Calculated properties

We ran WC on the Mn-Fe-Ni compound MnFeNi6 (P4/mmm) and found that its N(E) within ~0.2 eV of EF is 0.743 states/eV per atom, its spin polarisation near the Fermi level is -38.08 % and its max. atomic spin moment ms is 3.252 Bohr magnetons.